H_i at the Σ5 (310)[001] STGB of CsCl-type RhAl, one solute per 0.84 nm² of boundary area / r2SCAN (remark: not checked against measurements) / segregation energy from an interstitial site in bulk RhAl (negative if bound) (most stable site) -1.47 eV
interstitial O at the coincidence interface of RhAl(110) with O-terminated α-quartz SiO2(0001), one solute atom per 1.25 nm², matched at 10:6 surface cells, rotated by 0°, SiO2 strained by 0.9% and -1.1% / PBEsol (remark: not checked against measurements; an idealized interface, with no sites tried inside the SiO2; the partner has distorted) / segregation energy from an interstitial site in bulk RhAl (negative if bound) (most stable site) -2.71 eV